Simulation summary

When the (111) facet of NSnZr3 in Pm-3m, no. 221 is calculated with r2SCAN meta-GGA, the surface energy is 1.3 J m-2.

We ran r2SCAN meta-GGA on the (20-1) facet of AlGa3Zr3 in C2/m, no. 12 and found that its surface energy is 1.7 J m-2.

We ran r2SCAN meta-GGA on the (100) facet of Cu3Ir4O12 in Im-3, no. 204 and found that its surface energy is 1.4 J m-2.

We ran r2SCAN meta-GGA on the (102) facet of Ta3Tc in P4/mmm, no. 123 and found that its surface energy is 2.9 J m-2.

We ran r²SCAN+rVV10 on the (112) facet of double perovskite MoO6Sr2Zn in I4/m, no. 87 and found that its surface energy is 1.2 J m-2.

We ran r2SCAN meta-GGA on the (110) facet of AlCuHg2Te4 in Pmn21, no. 31 (alternate slab termination) and found that its surface energy is 0.2 J m-2.

We ran r2SCAN meta-GGA on the (20-1) facet of O8W2Zr in C2/c, no. 15 (remark: perhaps lowered by a distortion) and found that its surface energy is 0.8 J m-2.

When the (130) facet of Ge2Zr in Cmcm, no. 63 is calculated with r²SCAN+rVV10, the surface energy is 1.5 J m-2.

We ran r2SCAN meta-GGA on the (10-11) surface of CaAl2Si2 in P-3m1 and found that its surface energy is 0.7 J m-2.

We ran r²SCAN+rVV10 on the (11-20) surface of Ga3O3(PO4) in R3m and found that its surface energy is 2.1 J m-2.

When the (001) facet of AgBi3S5 in C2/m, no. 12 is calculated with r2SCAN meta-GGA, the surface energy is 0.3 J m-2.

We ran r2SCAN meta-GGA on the (100) facet of GaOSc3 in Pm-3m, no. 221 and found that its surface energy is 1.2 J m-2.

When the (001) facet of Ca2Ni3Si2 in Pmma, no. 51 (spin-restricted) is calculated with r2SCAN meta-GGA, the surface energy is 1.1 J m-2.

When the (1-11) facet of Ba8Bi8CdIn8O48Sr7 in P1, no. 1 is calculated with r2SCAN meta-GGA (remark: may be polar), the surface energy is 1.1 J m-2.

We ran r²SCAN+rVV10 on the (010) facet of CaN2Sn in Pna21, no. 33 (remark: may be polar) and found that its surface energy is 1.5 J m-2.

We ran r²SCAN+rVV10 on the (011) facet of C3Na3O9Y in Ama2, no. 40 and found that its surface energy is 0.7 J m-2.